First-principles data

Within LDA, simple cubic Ge is found to have a single-crystal elastic constant C44 of 11.16 GPa, a Poisson's ratio (Hill) of 0.353, an isotropic aggregate V_P of 4.212 km/s, a v_t (polycrystal) of 2.007 km/s and a Debye temperature from elastic constants of 251.7 K. In experiments on Ge (Fd-3m), the Poisson's ratio is 0.28, the longitudinal speed of sound is 5400 m/s (low frequency) and the transverse speed of sound is 3.18 km/s (298 K, quasi-isotropic). In experiments on Ge (diamond structure, Fd-3m), the Debye temperature is 370 K (approximate value).

Ta2Nb2WSi5 (R-3m, no. 166) was studied in PET-OMat-S (machine-learned potential), where its single-crystal elastic constant C44 equals 95.99 GPa, its Poisson's ratio (Hill) equals 0.356, its isotropic aggregate V_P equals 5.036 km/s, its v_t (polycrystal) equals 2.380 km/s and its Debye temperature from elastic constants equals 310.6 K.

AuCu3-type ScPd3 was studied in GGA-PBEsol, where its single-crystal elastic constant C44 equals 98.30 GPa, its Poisson's ratio (Hill) equals 0.318, its isotropic aggregate V_P equals 5.209 km/s, its v_t (polycrystal) equals 2.690 km/s and its Debye temperature from elastic constants equals 361.2 K.

Pt (Fm-3m, no. 225) was studied in optB88-vdW, where its single-crystal elastic constant C44 equals 62.13 GPa. Experimentally, Pt (Fm-3m) has a C44 of 76 GPa (fcc).